DFT results

A neutral Nb vacancy in NaLiTaNbO6 [R3] (40-atom cell) was studied in PBE, where its total magnetization of the cell equals 5 Bohr magnetons and its maximum local spin moment equals 0.563 Bohr magnetons.

A neutral cobalt-on-niobium antisite in cubic ordered Ta0.5Nb0.5Co2 [F-43m, no. 216] (24-atom cell) was studied in PBEsol (remark: doubtful), where its total magnetization of the cell equals 8.713 Bohr magnetons.

Within r2SCAN, Al substituting for Ge (site 1 of 5) in Si7Ge5N16 [P1] (1 in 5) (remark: doubtful: the moment doesn't fit the electron count, so bands are partly filled on this k-mesh) is found to have a total magnetization of the cell of 0.500 Bohr magnetons and a maximum local spin moment of 0.130 Bohr magnetons.

Bismuth-site titanium in tetragonal Bi2ClLuO4 [P4/mmm, no. 123] (12.5% Ti) was studied in PBE, where its total magnetization of the cell equals 0.999 Bohr magnetons and its maximum local spin moment equals 0.472 Bohr magnetons.